Computed values

With DFT (r2SCAN), we obtain for a neutral As-on-Sn antisite in Cd2Sn2AsSb3 (space group C2) (32-atom cell) a mean outward shift of the defect site's first shell of neighbours of -0.080 Å and a largest shift of a host atom of 0.103 Å.

With PBEsol+DMFT, we obtain for the (010) surface of chromia (Cr2O3) (space group #71) (film thickness 5.8 Å) (remark: not the ground state) a largest lasting moment of a d shell in the paramagnet of 2.892 μB and a largest instantaneous moment of a d shell of 3.036 μB.

Calculations on a Si-on-Ge substitution (Si_{Ge}) in V4GaGe (vanadium gallium germanide) (space group #123) (1-in-4 replacement) with DFT (r2SCAN) yield a lattice constant a of 3.148 Å, a lattice constant c of 8.176 Å, a mean distance from the doped site to its 10 nearest neighbours of 2.608 Å and a change in volume per atom of -0.583 %.

With DFT (LDA), we obtain for a neutral Se vacancy (V_{Se}) (site 1 of 5) in In3Ga5Se5S3 (space group #156) (64-atom supercell) a calculated gap between filled and empty levels of 0.184 eV.